First-principles data

- α-GaN, defect pair of a Si dopant on a Ga site and a vacant Ga site (Si_Ga–Va_Ga), net spin 1 μB at charge -1 and 0 μB at charge -2: HISS (remark: such values missed their lab check) relaxation energy (charge -1, from the geometry of charge -2) 0.71 eV, Huang Rhys factor (charge -1, from the geometry of charge -2) 16, effective phonon energy (charge -1, along the -1/-2 configuration coordinate) 39 meV, relaxation energy (charge -2, from the geometry of charge -1) 0.75 eV, Huang Rhys factor (charge -2, from the geometry of charge -1) 16, effective phonon energy (charge -2, along the -1/-2 configuration coordinate) 43 meV
- diamond cubic Si, defect pair of a substitutional Au impurity and a C interstitial defect (Au_Si–C_i), net spin 2 μB at charge +1 and 1 μB at charge 0: HSE (remark: the same atoms are lower as another defect; the spin is unsure; such values missed their lab check) relaxation energy (charge +1, from the geometry of charge 0) 0.10 eV, Huang Rhys factor (charge +1, from the geometry of charge 0) 5.2, effective phonon energy (charge +1, along the +1/0 configuration coordinate) 20 meV, relaxation energy (charge 0, from the geometry of charge +1) 0.12 eV, Huang Rhys factor (charge 0, from the geometry of charge +1) 5.5, effective phonon energy (charge 0, along the +1/0 configuration coordinate) 21 meV
- C [Fd-3m], vacancy of C next to a vacancy of C, net spin 1 μB at charge +1 and 2 μB at charge 0: DD-r2SCAN (remark: the spin is unsure; such values missed their lab check) relaxation energy (charge +1, from the geometry of charge 0) 0.10 eV, Huang Rhys factor (charge +1, from the geometry of charge 0) 1.3, effective phonon energy (charge +1, along the +1/0 configuration coordinate) 76 meV, relaxation energy (charge 0, from the geometry of charge +1) 0.11 eV, Huang Rhys factor (charge 0, from the geometry of charge +1) 1.3, effective phonon energy (charge 0, along the +1/0 configuration coordinate) 82 meV
- monoclinic HfO2 [P2_1/c, monoclinic], defect pair of a Si dopant on a Hf site and a W dopant on a Hf site (Si_Hf–W_Hf), net spin 1 μB at charge -1 and 2 μB at charge -2, in a metastable form at charge -2: HSE (remark: may be a broken-symmetry spin state; such values missed their lab check) relaxation energy (charge -1, from the geometry of charge -2) 1.17 eV, Huang Rhys factor (charge -1, from the geometry of charge -2) 22, effective phonon energy (charge -1, along the -1/-2 configuration coordinate) 48 meV, relaxation energy (charge -2, from the geometry of charge -1) 1.00 eV, Huang Rhys factor (charge -2, from the geometry of charge -1) 20, effective phonon energy (charge -2, along the -1/-2 configuration coordinate) 43 meV
- β-Ga2O3 [C2/m], vanadium (V, which isn't a vacancy) on Ga's site, on the Ga site with 6 O neighbours at a mean 2.00 Å, net spin 1 μB at charge +1 and 2 μB at charge 0: HSE (remark: such values missed their lab check) relaxation energy (charge +1, from the geometry of charge 0) 0.99 eV, Huang Rhys factor (charge +1, from the geometry of charge 0) 16, effective phonon energy (charge +1, along the +1/0 configuration coordinate) 56 meV, relaxation energy (charge 0, from the geometry of charge +1) 1.02 eV, Huang Rhys factor (charge 0, from the geometry of charge +1) 17, effective phonon energy (charge 0, along the +1/0 configuration coordinate) 54 meV
- alpha-quartz SiO2 [P3221], C on O's site next to a vacancy of O, net spin 1 μB at charge +3 and 0 μB at charge +2, in a metastable form at charge +2: DD-r2SCAN (remark: one charge is never the lowest (negative U); a lower electronic state was found; the pair isn't bound at some charges; an unsure charge correction; such values missed their lab check) relaxation energy (charge +3, from the geometry of charge +2) 2.50 eV, relaxation energy (charge +2, from the geometry of charge +3) 2.27 eV
- alpha-Al2O3, As dopant on an Al site (As_Al), net spin 1 μB at charge -3 and 0 μB at charge -4, in a metastable form at charge -4: HSE (remark: one charge is never the lowest (negative U); an unsure charge correction; such values missed their lab check) relaxation energy (charge -3, from the geometry of charge -4) 1.77 eV, Huang Rhys factor (charge -3, from the geometry of charge -4) 43, effective phonon energy (charge -3, along the -3/-4 configuration coordinate) 35 meV, relaxation energy (charge -4, from the geometry of charge -3) 1.83 eV, Huang Rhys factor (charge -4, from the geometry of charge -3) 40, effective phonon energy (charge -4, along the -3/-4 configuration coordinate) 39 meV
- HfZrO4 [Pc], Al on Zr's site next to interstitial H, net spin 1 μB at charge +1 and 0 μB at charge 0: HSE (remark: the same atoms are lower as another defect; from an extrapolated curve; such values missed their lab check) relaxation energy (charge +1, from the geometry of charge 0) 1.32 eV, Huang Rhys factor (charge +1, from the geometry of charge 0) 42
- bixbyite In2O3 [Ia-3], Mg on In's site next to a vacancy of In, on the In site with 6 O neighbours at a mean 2.18 Å and the In site with 6 O neighbours at a mean 2.19 Å, net spin 2 μB at charge 0 and 1 μB at charge -1: HSE (remark: from an extrapolated curve; such values missed their lab check) relaxation energy (charge -1, from the geometry of charge 0) 1.88 eV
- monoclinic ZrO2 [P2_1/c, monoclinic], Cu dopant on a Zr site (Cu_Zr), net spin 0 μB at charge -1 and 1 μB at charge -2: DD-r2SCAN (remark: the spin is unsure; such values missed their lab check) relaxation energy (charge -1, from the geometry of charge -2) 1.13 eV, Huang Rhys factor (charge -1, from the geometry of charge -2) 23, effective phonon energy (charge -1, along the -1/-2 configuration coordinate) 44 meV, relaxation energy (charge -2, from the geometry of charge -1) 1.20 eV, Huang Rhys factor (charge -2, from the geometry of charge -1) 26, effective phonon energy (charge -2, along the -1/-2 configuration coordinate) 41 meV
- wurtzite BeO [P63mc], B on Be's site, net spin 1 μB at charge -2 and 0 μB at charge -3, in a metastable form at charge -3: HSE (remark: it has rearranged away from the named sites; one charge is never the lowest (negative U); such values missed their lab check) relaxation energy (charge -2, from the geometry of charge -3) 2.03 eV, Huang Rhys factor (charge -2, from the geometry of charge -3) 30, effective phonon energy (charge -2, along the -2/-3 configuration coordinate) 61 meV, relaxation energy (charge -3, from the geometry of charge -2) 1.87 eV, Huang Rhys factor (charge -3, from the geometry of charge -2) 26, effective phonon energy (charge -3, along the -2/-3 configuration coordinate) 64 meV
- Si2N2O [Cmc2_1, orthorhombic], Sb dopant on a Si site (Sb_Si), net spin 0 μB at charge -1 and 1 μB at charge -2: DD-r2SCAN (remark: one charge is never the lowest (negative U); the same atoms are lower as another defect; such values missed their lab check) relaxation energy (charge -1, from the geometry of charge -2) 1.82 eV, Huang Rhys factor (charge -1, from the geometry of charge -2) 58, effective phonon energy (charge -1, along the -1/-2 configuration coordinate) 28 meV, relaxation energy (charge -2, from the geometry of charge -1) 1.57 eV, Huang Rhys factor (charge -2, from the geometry of charge -1) 36, effective phonon energy (charge -2, along the -1/-2 configuration coordinate) 39 meV
- wurtzite AlN [P6_3mc, hexagonal], P dopant on an Al site (P_Al), net spin 0 μB at charge +2 and 1 μB at charge +1: DD-r2SCAN (remark: one charge is never the lowest (negative U); from an extrapolated curve; such values missed their lab check) relaxation energy (charge +1, from the geometry of charge +2) 1.49 eV, Huang Rhys factor (charge +1, from the geometry of charge +2) 23
- zinc-blende SiGe [F-43m], interstitial H next to interstitial O, an ordered alloy, net spin 0 μB at charge +1 and 1 μB at charge 0, in a metastable form at charge 0: HSE (remark: one charge is never the lowest (negative U); one charge would lose its carrier to a band; depends on the cell's size; such values missed their lab check) relaxation energy (charge +1, from the geometry of charge 0) 0.03 eV, Huang Rhys factor (charge +1, from the geometry of charge 0) 1.4, effective phonon energy (charge +1, along the +1/0 configuration coordinate) 18 meV, relaxation energy (charge 0, from the geometry of charge +1) 0.01 eV, Huang Rhys factor (charge 0, from the geometry of charge +1) 1.2, effective phonon energy (charge 0, along the +1/0 configuration coordinate) 13 meV
- beta-Si3N4 [P63/m], B on Si's site next to C on Si's site, net spin 1 μB at charge 0 and 0 μB at charge -1, in a metastable form at charge -1: r²SCAN (remark: the pair isn't bound at some charges; from an extrapolated curve; such values missed their lab check) relaxation energy (charge 0, from the geometry of charge -1) 0.75 eV, Huang Rhys factor (charge 0, from the geometry of charge -1) 11
- bixbyite Sc2O3, Mg dopant on a Sc site (Mg_Sc), on the Sc site with 6 O neighbours at a mean 2.12 Å, net spin 1 μB at charge 0 and 0 μB at charge -1, in a metastable form at charge 0: HISS (remark: the same atoms are lower as another defect; from an extrapolated curve; such values missed their lab check) relaxation energy (charge 0, from the geometry of charge -1) 1.39 eV, Huang Rhys factor (charge 0, from the geometry of charge -1) 29